DFT results

PBE0-D3(BJ)//ωB97X-D3(BJ) gives the gas-phase dissociation GeH3(NMe2) → GeH2(NMe2) + H (remark: not checked against measurements) a bond dissociation energy at 0 K of 3.19 eV.
B2GP-PLYP-D3(BJ)//ωB97X-D3(BJ) gives the gas-phase dissociation GaCl(OiPr) → GaCl + OiPr (remark: not checked against measurements) a bond dissociation energy at 0 K of 1.65 eV.
r2SCAN-D4//ωB97X-D3(BJ) predicts that the gas-phase dissociation AlH(NEtMe2) → AlH + NEtMe2 (remark: not checked against measurements) has a bond dissociation energy at 0 K of 0.80 eV.
CCSD(T)//ωB97X-D3(BJ) gives the gas-phase dissociation InI3 → InI2 + I (remark: not checked against measurements) a bond dissociation energy at 0 K of 2.53 eV.
CCSD(T)//ωB97X-D3(BJ) predicts that the gas-phase dissociation LaCl2(SMe) → LaCl2 + SMe (remark: not checked against measurements) has a bond dissociation energy at 0 K of 3.74 eV.
r2SCAN-D4//ωB97X-D3(BJ) gives the gas-phase dissociation ZnH(NHtBu) → Zn(NHtBu) + H (remark: not checked against measurements) a bond dissociation energy at 0 K of 3.40 eV.
PBE0-D3(BJ)//ωB97X-D3(BJ) predicts that Br atom loss from gaseous CClBr₂ to form CClBr (remark: not checked against measurements) has a bond dissociation energy at 0 K of 2.49 eV.
CCSD(T)//ωB97X-D3(BJ) predicts that the gas-phase dissociation SiCp → Si + Cp (remark: not checked against measurements) has a bond dissociation energy at 0 K of 3.00 eV.
B2GP-PLYP-D3(BJ)//ωB97X-D3(BJ) predicts that the gas-phase dissociation WF5(OiPr) → WF5 + OiPr (remark: not checked against measurements) has a bond dissociation energy at 0 K of 4.25 eV.
ωB97M-V//ωB97X-D3(BJ) gives the loss of CO from PtCl₂(CO)₂ to give PtCl₂(CO) in the gas phase (remark: not checked against measurements) a bond dissociation energy at 0 K of 1.73 eV.
r2SCAN-D4//ωB97X-D3(BJ) predicts that the gas-phase dissociation AsOF → AsO + F (remark: not checked against measurements) has a bond dissociation energy at 0 K of 4.85 eV.
r2SCAN-D4//ωB97X-D3(BJ) gives the gas-phase dissociation CF3SH → CF3 + SH (parent molecule: trifluoromethanethiol) (remark: not checked against measurements) a bond dissociation energy at 0 K of 3.09 eV.
ωB97M-V//ωB97X-D3(BJ) gives Cl atom loss from gaseous SiCl₂(NCO) to form SiCl(NCO) (remark: not checked against measurements) a bond dissociation energy at 0 K of 2.75 eV.
ωB97M-V//ωB97X-D3(BJ) predicts that the loss of OH from YO(OH) to give YO in the gas phase (remark: not checked against measurements) has a bond dissociation energy at 0 K of 4.66 eV.
ωB97M-V//ωB97X-D3(BJ) gives O atom loss from gaseous TeOF₃ to form TeF₃ (remark: not checked against measurements) a bond dissociation energy at 0 K of 2.92 eV.
B2GP-PLYP-D3(BJ)//ωB97X-D3(BJ) predicts that the gas-phase dissociation Ir(allyl) → Ir + allyl (remark: not checked against measurements; includes a large, rough spin-orbit shift) has a bond dissociation energy at 0 K of 3.36 eV.
B2GP-PLYP-D3(BJ)//ωB97X-D3(BJ) gives the gas-phase dissociation SiI(NMe2) → Si(NMe2) + I (remark: not checked against measurements) a bond dissociation energy at 0 K of 3.01 eV.
PBE0-D3(BJ)//ωB97X-D3(BJ) gives the gas-phase dissociation PCl2(SMe) → PCl(SMe) + Cl (remark: not checked against measurements) a bond dissociation energy at 0 K of 3.28 eV.
PBE0-D3(BJ)//ωB97X-D3(BJ) gives the gas-phase dissociation Ta(NtBu)F2 → Ta(NtBu)F + F (remark: not checked against measurements) a bond dissociation energy at 0 K of 6.54 eV.
PBE0-D3(BJ)//ωB97X-D3(BJ) predicts that the gas-phase dissociation Si(NMe2)(OMe)3 → Si(OMe)3 + NMe2 (remark: not checked against measurements) has a bond dissociation energy at 0 K of 4.15 eV.
CCSD(T)//ωB97X-D3(BJ) predicts that the loss of CO from MoH(CO)₃ to give MoH(CO)₂ in the gas phase (remark: not checked against measurements) has a bond dissociation energy at 0 K of 1.39 eV.
CCSD(T)//ωB97X-D3(BJ) predicts that gas-phase AlBr homolysis to Al and Br (remark: not checked against measurements) has a bond dissociation energy at 0 K of 4.46 eV.
B2GP-PLYP-D3(BJ)//ωB97X-D3(BJ) gives gas-phase CO homolysis to C and O (remark: not checked against measurements) a bond dissociation energy at 0 K of 10.94 eV.
CCSD(T)//ωB97X-D3(BJ) gives Br atom loss from gaseous SiFCl₂Br to form SiFCl₂ (remark: not checked against measurements) a bond dissociation energy at 0 K of 4.04 eV.
PBE0-D3(BJ)//ωB97X-D3(BJ) gives the gas-phase dissociation Ti(NMe2)(OH)2 → Ti(OH)2 + NMe2 (remark: not checked against measurements) a bond dissociation energy at 0 K of 3.43 eV.
PBE0-D3(BJ)//ωB97X-D3(BJ) gives the gas-phase dissociation BH(OiPr) → BH + OiPr (remark: not checked against measurements) a bond dissociation energy at 0 K of 5.36 eV.
B2GP-PLYP-D3(BJ)//ωB97X-D3(BJ) gives the gas-phase dissociation GeEt2Cl2 → GeEtCl2 + C2H5 (remark: not checked against measurements) a bond dissociation energy at 0 K of 3.21 eV.
PBE0-D3(BJ)//ωB97X-D3(BJ) predicts that H atom loss from gaseous ZrHCl₂ to form ZrCl₂ (remark: not checked against measurements) has a bond dissociation energy at 0 K of 2.95 eV.
ωB97M-V//ωB97X-D3(BJ) gives the gas-phase dissociation SnMe2(NH2) → SnMe2 + NH2 (remark: not checked against measurements) a bond dissociation energy at 0 K of 2.10 eV.
PBE0-D3(BJ)//ωB97X-D3(BJ) gives the gas-phase dissociation HfCp2(OH) → HfCp(OH) + Cp (remark: not checked against measurements) a bond dissociation energy at 0 K of 4.37 eV.
PBE0-D3(BJ)//ωB97X-D3(BJ) gives the gas-phase dissociation TaCl5(thf) → TaCl4(thf) + Cl (thf: tetrahydrofuran) (remark: not checked against measurements) a bond dissociation energy at 0 K of 3.70 eV.
PBE0-D3(BJ)//ωB97X-D3(BJ) predicts that the gas-phase dissociation MoCl3(OMe) → MoCl3 + OCH3 (remark: not checked against measurements) has a bond dissociation energy at 0 K of 3.16 eV.